Simulation summary

Cs₂LiRhCl₆ (space group P3̄m1)
functional: r2SCAN
lowest q = 0 optical phonon frequency ν_opt (minus sign if imaginary): 41.92 1/cm
average ε_∞: 3.062
orientationally averaged refractive index in the long-wavelength limit: 1.750
optical anisotropy Δn (n_e − n_o): 0.012

BaCdF4 (space group Cmc21)
functional: AM05
remark: doubtful: it includes the strain energy of another functional's geometry
ΔH_f: -2.96 eV atom⁻¹

MgAg₂Sn (space group P4/mmm)
functional: PBEsol
lowest q = 0 optical phonon frequency ν_opt (minus sign if imaginary): 76.19 1/cm
basal-plane ρ_e-ph at 300 K: 7.291 μΩ·cm
c-axis resistivity due to electron-phonon scattering at 300 K: 6.302 μΩ·cm
dimensionless electron–phonon coupling λ_el-ph: 0.360
electron mean free path λ (300 K): 15.31 nm

Cs2SI4 (space group I4/mmm)
functional: HISS
CBM effective mass: 0.58 m_e

V₂WRh (space group P4/mmm)
functional: rSCAN
ΔH_f: -0.22 eV atom⁻¹

Hf₃TiGe₂ (space group Fmm2)
functional: WC
calculated band gap E_g: 0.00 eV

NaGeAs (space group P6₃mc)
functional: AM05
volume: 23.5 A^3/atom

BaMgPd₂Zn₂ (space group P3̄m1), -0.5% biaxial strain in the (11-20) plane
functional: r2SCAN+SOC
electronic DOS in a window of about ±0.2 eV centered on the Fermi energy: 0.413 states/eV per atom
strain energy per atom: 0.264 meV/atom
mean in-plane normal stress in the tension-positive convention: -0.389 GPa

Rb₂HSeI (space group P2₁/m)
functional: r2SCAN+D3(BJ)
remark: doubtful: it includes the strain energy of another functional's geometry
ΔH_f: -1.27 eV atom⁻¹

Ga₂SbTe₃Se (space group Cm)
functional: HSE06
volume: 30.8 A^3/atom

Ti₃Ta₃Al₂C₄ (space group P3̄m1)
functional: HSE06
electronic DOS in a window of about ±0.4 eV centered on the Fermi energy: 0.244 states/eV per atom

Cu₃Ge (space group Pm3̄m)
functional: r2SCAN
crystal density: 8.826 g/cc
mean nearest-neighbour distance: 2.597 Å
lattice constant a: 3.672 Å
average distance from the Cu site to its first coordination shell: 2.653 Å